Simulation summary

| crystal | symmetry | system | theory | remark | substitution energy [eV] |
|---|---|---|---|---|---|
| trigonal ZrVI6 | P-31m, No. 162 | tellurium at the iodine position (Te_I), substitution level 1/18 | rVV10 | not the ground state | 1.38 |
| hexagonal La2Ni2SbP | P-6m2, No. 187 | gold at the nickel position (AuNi) (next to 3 Sb), substitution level 1/8 | PET-OMat-S (machine-learned potential) | - | 0.13 |